When a lone Ir ad-atom on Nb(100) is calculated with r2SCAN+rVV10, the shortest distance to an Nb atom at the transition state of the lowest-barrier hop is 2.39 Å, the adatom height at the transition state of the easiest hop, relative to the clean surface's outermost atom is 1.99 Å, the Bader charge at the saddle point for the most favorable hop is -1.07 e and the abs(m$_{s}$) of the adatom from Hirshfeld partitioning, saddle point of the lowest-barrier hop is 0.00 Bohr magnetons.